DFT results

| crystal | space group | functional | calculated VBM–CBM gap [eV] |
|---|---|---|---|
| Sc2CI2 | P-3m1 | HSE06 | 0.74 |
| NpLaN2Te | Cmcm | HSE06 | 1.02 |
| SnPd7As2Te2 | I4/mmm | HSE06 | 0.00 |
| Co5AgSe8 | Cm | HSE06 | 0.00 |
| Ba2Pd4BiSb3 | P-4m2 | HSE06 | 0.00 |
| Cd2Ce3As6 | P-1 | HSE06 | 0.00 |
| Ga9K2Cs | I-4m2 | r2SCAN | 0.27 |
| Ir4Mg2SrSi4 | I-42m | r2SCAN | 0.00 |
| Au5Si2Te7 | C2 | r2SCAN+rVV10 | 0.00 |
| OsFeO4 | I4_1md | HSE06 | 1.33 |
| Ti3LaBa2O9 | Cmmm | HSE06 | 0.00 |
| Np2Se | P-3m1 | HSE06 | 0.00 |